r2SCAN+rVV10 run on C5H10Cl3MoO2 (space group P-1) finished: elastic shear modulus = 6.1 GPa, elastic modulus = 15.7 GPa, ν = 0.28, calculated density = 2.04 g cm⁻³, bulk modulus = 11.4 GPa, A^U = 1.4
DFT (r2SCAN) run on Zn2Pd3Sc3 (space group P63/mcm) finished: average volume per atom = 17.5 Å³ per atom
r2SCAN+rVV10 run on Cs3TeO4Cl (space group P-43m) finished: ⟨q_Bader⟩(Cs) = 0.88 e, ⟨q_Bader⟩(Te) = 3.08 e, ⟨q_Bader⟩(Cl) = -0.82 e, ⟨q_Bader⟩(O) = -1.22 e
DFT (r2SCAN) run on MgVO5As (space group P212121) finished: EFG Vzz (Mg) = -3.51 ×10²¹ V/m², Mg-site field-gradient asymmetry parameter = 0.55, size of the Mg NMR quadrupolar coupling CQ = 16.9 MHz, highest nuclear quadrupole resonance frequency of magnesium = 4.81 MHz, EFG Vzz (V) = 9.80 ×10²¹ V/m², V-site field-gradient asymmetry parameter = 0.30
r2SCAN+U+rVV10 run on TiFr3Cl6 (space group C2/c) finished: magnetization = 0.031 T
DFT (r2SCAN) run on InPd2Lu2 (space group P4/mbm) finished: size of the Pd NMR quadrupolar coupling CQ = 189 MHz, highest nuclear quadrupole resonance frequency of palladium = 56.5 MHz, EFG Vzz (In) = 10.3 ×10²¹ V/m², In-site field-gradient asymmetry parameter = 0.00, size of the In NMR quadrupolar coupling CQ = 193 MHz, highest nuclear quadrupole resonance frequency of indium = 32.1 MHz
DFT (r2SCAN) run on Pd9VTa2 (space group P4/mmm) finished: formation energy = -0.38 eV per atom
r2SCAN+U run on Nb6MnK2Cl18 (space group R-3) finished: energy above the ground-state hull = 0.0 meV/atom, calculated density = 3.54 g cm⁻³
DFT (r2SCAN) run on InRh5Mg4 (space group P4/mmm) finished: formation energy = -0.50 eV per atom
DFT (r2SCAN) run on NbEu2CaO6 (space group P21/c) finished: Eu 5d PDOS per atom integrated over occupied states = 1.0, barycentre of the filled part of the Eu 5d band referenced to the Fermi energy = -4.37 eV, Eu 4f PDOS per atom integrated over occupied states = 6.4, barycentre of the filled part of the Eu 4f band referenced to the Fermi energy = -0.69 eV, Nb 4d PDOS per atom integrated over occupied states = 2.5, barycentre of the filled part of the Nb 4d band referenced to the Fermi energy = -5.49 eV
DFT (r2SCAN) run on Ta3Ge (space group I-4) finished: N(EF) = 0.61 per eV per atom
r2SCAN+rVV10 run on Pb2BaO2Te (space group P21/m) finished: hydrostatic pressure coefficient of the energy gap = -68.7 meV/GPa, calculated ∂Eg/∂(ln V) = 1.94 eV, bulk modulus = 28.2 GPa